HISS predicts that a sheet of PtS2Cl2 (space group C2/m) (2 layers) has a calculated direct band gap of 1.796 eV.
r2SCAN predicts that Ag substituting for In (site 1 of 2) in CrAu12In3 (space group P4/mmm) (1 in 6) has an a-axis lattice constant of 4.119 Å, a cell length c of 16.93 Å, an average distance from the impurity site to the 12 nearest atoms of 2.939 Å and a ΔV_atom/V_atom of -0.618 %.
r2SCAN predicts that alpha-Mg2C3 has a heat of formation of 0.0 eV per atom. Measurements on it find a formation enthalpy of 80 kJ/mol (298 K).
r2SCAN predicts that NbW2Mo(110) (space group Fm-3m) (9.0 Å film) has a vacuum work function of 4.6 eV.
r2SCAN gives neutral Va(Pt) (site 1 of 7) in Fe3Pt13 (space group Amm2) (32-atom cell) an electronic DOS in a window of about ±0.4 eV centered on the Fermi energy of 0.841 states/eV per atom, a spin polarization ratio near the Fermi energy of -21.87 %, a total magnetization of the cell of 29.02 Bohr magnetons and a maximum spin magnetic moment on a single atom of 3.413 Bohr magnetons.
r2SCAN predicts that SrNi2Ge2 (space group I4/mmm) has a heat of formation of -0.5 eV per atom.
PET-OMat-S (machine-learned potential) gives As substituting for Se in CdSe (space group Fm-3m) (1 in 27) a substitutional energy of 1.6 eV.
r2SCAN gives Li(Zn) (site 3 of 3) in MgZn3S3Te (space group Pm) (4.17% Li) an a-axis lattice constant of 6.574 Å, a b-axis length of 3.932 Å, a cell length c of 6.943 Å, an average distance from the impurity site to the 4 nearest atoms of 2.490 Å and a ΔV_atom/V_atom of -0.305 %.